{"formula": "regular Si-Si bond near the SiO2/Si(001) interface", "case": "0.2 Å into the amorphous SiO2 from interface 2, total charge 0, reaction: Si-Si + HCl → Si-Cl + H-Si", "xc": "HISS", "remark": "one path at one site in one model; an end point may not be fully relaxed; the path dips below its end; not checked against measurements", "energy of the final state relative to the neutral site alone and HCl in the gas [eV]": 2.22}
{"formula": "normal In-O bond near the amorphous SiO2/amorphous InGaZnO4 interface (model 2)", "case": "0.4 Å into the amorphous SiO2 from interface 1, total charge 0, reaction: among the atoms of In-O + HCl, a step that breaks In-O, In-O and In-O and forms In-O, In-O, In-Cl and Zn-O", "xc": "HISS", "remark": "one path at one site in one model; an end point may not be fully relaxed; may include a change elsewhere in the stack; the path dips below its end; not checked against measurements", "energy of the final state relative to the neutral site alone and HCl in the gas [eV]": 1.04}